With r2SCAN, we obtain for Cr$_4$MnCuS$_8$ in No. 216 (T = 300 K) a frequency below which heat is carried in 100 nm grains (50%) of 75 cm-1 and a frequency below which heat is carried in 100 nm grains (90%) of 167 cm-1.

Calculations on holes in SnC2O4 in C2/c with r2SCAN + spin-orbit coupling yield a highest power factor over relaxation time (300 K) of 27 ×10¹⁰ W/(m K² s), a highest power factor over relaxation time (600 K) of 42 ×10¹⁰ W/(m K² s) and a highest power factor over relaxation time (900 K) of 46 ×10¹⁰ W/(m K² s).

With HSE06 + spin-orbit coupling, we obtain for free holes in MgSeO$_4$ in No. 62 a Seebeck coefficient at 900 K (doping 1e+18 per cm³) of 806 μV/K, a Seebeck coefficient at 900 K (doping 1e+19 per cm³) of 608 μV/K, a Seebeck coefficient at 900 K (doping 1e+20 per cm³) of 410 μV/K and a Seebeck coefficient at 900 K (doping 1e+21 per cm³) of 215 μV/K.

Calculations on VBaKO$_4$ in No. 62 with HSE06 yield an electronic permittivity of 3.09, a refractive index of 1.76, a birefringence of 0.035, a reflectance below the gap of 0.076 and an electronic polarisability of 11.7 Å³ per formula unit.

With r2SCAN + spin-orbit coupling, we obtain for free holes in Cd$_4$MgS$_5$ in No. 82 a Seebeck coefficient at 600 K (doping 1e+18 per cm³) of 715 μV/K, a Seebeck coefficient at 600 K (doping 1e+19 per cm³) of 517 μV/K, a Seebeck coefficient at 600 K (doping 1e+20 per cm³) of 321 μV/K and a Seebeck coefficient at 600 K (doping 1e+21 per cm³) of 140 μV/K.

With r2SCAN + spin-orbit coupling, we obtain for electron carriers in Cu$_2$YLaO$_2$S$_2$ in No. 99 a highest power factor over relaxation time (300 K) of 6.6 ×10¹⁰ W/(m K² s), a highest power factor over relaxation time (600 K) of 18 ×10¹⁰ W/(m K² s) and a highest power factor over relaxation time (900 K) of 32 ×10¹⁰ W/(m K² s).

With r2SCAN, we obtain for K3VO2(SO4)2 in P21 (remark: signs depend on the cell's orientation) a second-harmonic coefficient (d22) of 2.44 pm/V, a second-harmonic coefficient (d16) of 0.50 pm/V, a second-harmonic coefficient (d14) of 0.41 pm/V and a second-harmonic coefficient (d23) of -0.06 pm/V.

Calculations on D022 Al$_3$Hf with PBEsol + spin-orbit coupling yield a phonon energy below which half of the resistivity at 77 K lies of 16 meV.

With HSE06 + spin-orbit coupling, we obtain for electron carriers in Sn$_2$Zn$_2$As$_3$P in No. 5 a Seebeck coefficient at 300 K (doping 1e+18 per cm³) of -160 μV/K, a Seebeck coefficient at 300 K (doping 1e+19 per cm³) of -50 μV/K and a Seebeck coefficient at 300 K (doping 1e+20 per cm³) of -69 μV/K.

With r2SCAN+rVV10, we obtain for C$_{12}$H$_{24}$INaO$_6$ in No. 148 a rms displacement at 298 K (O, c) of 0.166 Å, a rms displacement at 298 K (O, perpendicular to c) of 0.165 Å, a rms displacement at 298 K (I, c) of 0.167 Å and a rms displacement at 298 K (I, perpendicular to c) of 0.254 Å.

Calculations on CsCl-type CaPd in Pm-3m with r2SCAN yield a vibrational free energy (50 K) of 21 meV/atom, a vibrational free energy (100 K) of 14 meV/atom, a vibrational free energy (200 K) of -13 meV/atom, a vibrational free energy (298 K) of -52 meV/atom, a vibrational free energy (600 K) of -214 meV/atom and a vibrational free energy (1000 K) of -490 meV/atom.

With r2SCAN, we obtain for ZrNbP in Pnma a phonon energy below which half of the resistivity at 77 K lies of 21 meV.